DFT results

the reaction AlI3* → AlI2* + I* on Al/Rh-terminated RhAl(110) precovered with 15.8 Rh per nm², 1.01 nm² cell / r2SCAN+rVV10//rev-vdW-DF2 (remark: the same calculation in rev-vdW-DF2 missed its lab check on clean surfaces' barriers; the surface itself rearranges) / energy of the transition state relative to the gas-phase reactant: -5.24 eV
alpha-cristobalite SiO2 (101) surface carrying 4.9 × 10¹⁴ single silanols/cm², band of the Mo-C stretch of CH2 bonded to C and Mo (one mode per cell) at the reacting site after the step O-MoCl4* + AlEt3 → O-MoEtCl3* + AlEt2Cl (earlier: MoCl5 binds at O-H and loses Cl as HCl), supercell cross-section 1.6 nm² / rev-vdW-DF2 (remark: not checked against measurements; the product may have lower forms) / infrared intensity (per cell, field normal to the surface): 3.4 km/mol
Si3N4/Al0.25Ga0.75N stack with interfaces on the polar Al0.25Ga0.75N faces, N atom (bonded to 1 N at 1.64 Å, 2 Si at 1.77 to 1.82 Å and 1 Ga at 2.06 Å; 2.7 Å from the defect's centre; 1.4 Å into the amorphous Si3N4 from the interface at the metal face (0001) of Al0.25Ga0.75N) at an N dangling bond (backed by two Si and one Ga) (charge +1; 1.3 Å into the amorphous Si3N4 from the interface at the metal face (0001) of Al0.25Ga0.75N) in a stack / HSE06 ΔSCF (remark: atoms' shifts narrowly missed their lab check; one small model of the interface; includes a wider rearrangement of the stack) / core-level N 1s binding-energy shift (relative to the same atom without the defect): 2.49 eV
Si0.5Ge0.5(100), with OH on each dimer's Si and H on its Ge, on alternate sides of the row, band of the C-H stretch of CH3 bonded to N (one mode per cell) at the reacting site after the step O-H* + Hf(NMe2)4 → O-Hf(NMe2)3* + HNMe2, 1.2 nm² cell / DFT (PBEsol) (remark: one random arrangement of the alloy; the product may have lower forms) / mean length of the stretching bonds: 1.112 Å
adsorbate-free Al(111), O atom (in C4H10AlO; bonded to C and Al, and to Al of the surface) of the adsorbed product of the step AlMe2(OiPr) → AlMe(OiPr)* + Me*, θ = 0.91 nm⁻² / r2SCAN ΔSCF on r2SCAN+rVV10 geometries (remark: its lab check passed, but had no case like this; the product may have lower forms) / core-level O 1s binding energy (from the Fermi level, calibrated to one measured line): 532.23 eV
ordered Ga0.875Al0.125As (F-43m, cubic), Ga-site Ge, atomically ordered alloy, substitution at the 4a Wyckoff site, 4 neighbouring As atoms, average site–As distance 2.46 Å, atoms exchanged with the pure elements / HSE06 hybrid DFT (remark: not checked against measurements) / formation energy with Fermi level in mid gap: 1.07 eV / most stable charge with Fermi level in mid gap: 1 e / formation energy with Fermi level at valence band top (charge +1): 0.33 eV
rutile GeO2, clean (110) surface, ordered monolayer of the phosphonic acid C4H11O3P (R-PO(OH)2 → RPO3H* + H*, R = butyl, H* on a surface anion) / rev-vdW-DF2 (remark: this kind of calculation missed its lab check; sensitive to the slab's thickness; at one density or more, not every molecule is bonded to the surface; at one density or more, protons moved, so the layer isn't quite the equation's product; at one density or more, a proton has passed between the heads, so the equation gives their average form) / packing density with the lowest energy per molecule (out of 2.8, 3.74 and 4.2): 2.80 molecules/nm²
cubic yttrium oxide, Y-site Zn, charge 0, spin 1/2, on the Y site with 6 O at a mean 2.28 Å, about C1 symmetry, nucleus: O with 4 Y at 2.26 to 2.37 Å, 2.79 Å from the atom with the most spin / r2SCAN on HSE06 geometries (remark: a lower, rearranged state exists; in a test radical the isotropic part was over 25% off the all-electron value) / isotropic ¹⁷O hyperfine coupling a: -18.1 MHz / axial ¹⁷O hyperfine coupling b (A∥ = a + 2b): -16.0 MHz